Computed values

With r2SCAN, we obtain for Li5MgSiP [P-6m2] a D_calc of 1.48 g/cm^3, a signed distance to the hull of all other phases (positive above) of 30 meV per atom and a cohesive energy per atom of 2.72 eV atom⁻¹.
With evGW0 from PBE, we obtain for ScTeBr [Pmmn] a minimum vertical QP gap in eigenvalue-only self-consistent GW with fixed W (evGW0) of 2.05 eV.
Calculations on Pt3AuB [P-62m] with r2SCAN yield a ΔHf of -0.16 eV atom⁻¹.
With r2SCAN+rVV10, we obtain for Cs3AlGe2O7 [C2/c] a ΔHf of -2.28 eV atom⁻¹.
With r2SCAN, we obtain for ScRhCu3Zn [R3m] a volume of 13.5 Å^3/atom.
With r2SCAN+rVV10, we obtain for BPS4 [I222] a me* of 1.05 m_e.
With the Bethe-Salpeter equation (on r2SCAN's bands), we obtain for CaAl4O7 [R-3] (gap: G0W0) a lowest singlet exciton binding energy from the Bethe–Salpeter equation of 1.045 eV, an offset above S1 of the lowest singlet exciton that is not optically dark of 0.000 meV and an E(S1) − E(T1) of 132.4 meV.
Calculations on Cs2NaAlP2 [Ibam] with r2SCAN (remark: without LO-TO splitting) yield a highest Γ-point phonon frequency of 371 1/cm.
With r2SCAN+rVV10, we obtain for Zn3F7 [Cmmm] a D_calc of 4.34 g/cm^3, a cohesive energy per atom of 3.39 eV atom⁻¹ and a DOS at EF of 0.329 per eV per atom.
Calculations on Sc4BI5 [C2/m] with r2SCAN+rVV10 yield a ΔHf of -1.17 eV atom⁻¹.
Calculations on YRu2Si2 [I4/mmm] with PBE yield a net spin moment of 0.00 Bohr magnetons per atom.
Calculations on NaTl3 [P6/mmm] with r2SCAN yield a net spin moment of 0.00 Bohr magnetons per atom.
Calculations on CdMnSe2 [P-4m2] with r2SCAN+rVV10, averaged at 300 K yield a direction-averaged hole mass of 2.52 m_e.
With r2SCAN, we obtain for Li3NiMoO5 [P-1] (remark: the magnetic order is undecided) a maximum local moment m_max of 1.61 μB, a net magnetization of 0.26 T and a FM stabilisation energy against the most favourable competing order of -1 meV per magnetic atom.
With r2SCAN, we obtain for Mo11Rh [Immm] (remark: the magnetic order is undecided) a maximum local moment m_max of 0.12 μB, a net magnetization of 0.02 T, a magnitude of the spin polarization at the Fermi level of 3 % and a FM stabilisation energy against the most favourable competing order of 1 meV per magnetic atom.
With r2SCAN+rVV10 with independent particles and r2SCAN+rVV10's gap, we obtain for Cs3Au3Sb2 [R-3m] an independent-particle electronic dielectric constant of 8.57 and a spread of the absorption onset energy E_onset between polarisations of 0.01 eV.